Formula, Space group, Case, Theory, "Mean lattice thermal conductivity at 300 K by the Boltzmann equation in r2SCAN, with one element's mass changed [W/(m K)]", "Lattice thermal conductivity in its best direction at 300 K by the Boltzmann equation in r2SCAN, with one element's mass changed [W/(m K)]", "Lattice thermal conductivity in its worst direction at 300 K by the Boltzmann equation in r2SCAN, with one element's mass changed [W/(m K)]", "Ratio of the best direction's lattice thermal conductivity to the worst's at 300 K by the Boltzmann equation in r2SCAN, with one element's mass changed", "Mean lattice thermal conductivity with one isotope of each element at 300 K by the Boltzmann equation in r2SCAN, with one element's mass changed [W/(m K)]", "Mean width of the phonons, as a share of their frequency, at 300 K by the Boltzmann equation in r2SCAN, with one element's mass changed [%]"
RaAlBO₃F₂, P6̄2c, "temperature: 300, mass of: Ra, mass: 137.3", "Boltzmann equation in r2SCAN, with Ra's mass set to 137.3", 3.35, 3.62, 2.82, 1.28, 3.38, 2.34